First-principles data

When the Ge1 Ta3 (210) surface in No. 86 is calculated with r²SCAN (remark: perhaps lowered by a distortion), the γ_surf is 2.52 J/m^2.

We ran r²SCAN on the In1 Sn1 Te1 (0001) surface in No. 166 and found that its γ_surf is 0.03 J/m^2.

When the (10-11) surface of GeSe2S in P3221 is calculated with r²SCAN, the γ_surf is 0.26 J/m^2.

When the Te2 V1 (120) surface in No. 58 is calculated with r²SCAN+rVV10 (remark: may be polar), the γ_surf is 0.91 J/m^2.

We ran r²SCAN on the Be8 C3 Mg1 N2 (107) surface in No. 119 (remark: may be polar) and found that its γ_surf is 1.81 J/m^2.

When the As1 S2 (21-2) surface in No. 4 is calculated with r²SCAN+rVV10, the γ_surf is 0.22 J/m^2.

We ran r²SCAN on the Fe4 Nb1 Sn2 Ti1 (101) surface in No. 123 and found that its γ_surf is 1.98 J/m^2.

We ran r²SCAN+rVV10 on the Cr1 I1 Se1 (001) surface in No. 59 and found that its γ_surf is 0.13 J/m^2.

We ran r²SCAN+rVV10 on the chalcopyrite CdSnSb2 (114) surface and found that its γ_surf is 0.63 J/m^2.

We ran r²SCAN on the Sb3 Zr4 (211) surface in No. 220 and found that its γ_surf is 1.28 J/m^2.

When the In2 Ni9 V1 (001) surface in No. 123 is calculated with r²SCAN, the γ_surf is 1.54 J/m^2.

We ran r²SCAN on the (01-12) surface of CoPd3S in R-3c and found that its γ_surf is 1.12 J/m^2.

When the Mn4 Nb1 Sc1 (0001) surface in No. 160 is calculated with r²SCAN+rVV10, the γ_surf is 2.14 J/m^2.

We ran r²SCAN on the As4 Ni4 Pr3 (001) surface in No. 71 (no spin) and found that its γ_surf is 1.08 J/m^2.

When the (101) surface of Cs4Sb2IBrCl10 in P4mm is calculated with r²SCAN, the γ_surf is 0.08 J/m^2.

When the Ca1 Cu6 O8 (110) surface in No. 225 is calculated with r²SCAN, the γ_surf is 0.90 J/m^2.

When the (0001) surface of KSnAs in P63mc (another cut) is calculated with r²SCAN+rVV10 (remark: may be polar), the γ_surf is 0.75 J/m^2.

We ran r²SCAN on the B3 Co1 Ta3 (131) surface in No. 63 and found that its γ_surf is 3.52 J/m^2.

We ran r²SCAN on the Al1 As1 Ca1 O6 Sr1 (021) surface in No. 8 and found that its γ_surf is 1.22 J/m^2.

We ran r²SCAN+rVV10 on the (0001) surface of BiGeTe3 in R-3 and found that its γ_surf is 0.14 J/m^2.

When the Co6 Pd1 Pt1 (331) surface in No. 225 is calculated with GGA-PBEsol, the γ_surf is 2.51 J/m^2.

When the B1 Be1 Ta1 (10-13) surface in No. 194 is calculated with r²SCAN, the γ_surf is 3.67 J/m^2.

When the (105) surface of ThCr2Si2-type BaPd2As2 in I4/mmm is calculated with r²SCAN, the γ_surf is 0.62 J/m^2.

We ran r²SCAN on the (110) surface of YCo4Si in Cmmm and found that its γ_surf is 1.84 J/m^2.

We ran r²SCAN on the (110) surface of TiTaCo6 in Fm-3m and found that its γ_surf is 2.77 J/m^2.

We ran r²SCAN+rVV10 on the Ca5 P3 (110) surface in No. 63 and found that its γ_surf is 0.53 J/m^2.

When the Fe3 Nb2 Ru2 Sb5 Ti3 (121) surface in No. 44 is calculated with GGA-PBEsol, the γ_surf is 1.79 J/m^2.

When the In2 S4 Te1 (101) surface in No. 87 is calculated with r²SCAN+rVV10, the γ_surf is 0.49 J/m^2.

We ran r²SCAN on the Au1 F13 Hg3 O1 Si2 (011) surface in No. 1 (remark: may be polar) and found that its γ_surf is 0.34 J/m^2.

We ran r²SCAN on the Al1 Fe3 Mn1 (010) surface in No. 14 and found that its γ_surf is 2.01 J/m^2.

When the (105) surface of Mn2Pd2Al in I4/mmm is calculated with r²SCAN, the γ_surf is 1.56 J/m^2.

We ran r²SCAN on the (100) surface of Mn4Ir2Zn2C in P4/mmm and found that its γ_surf is 1.91 J/m^2.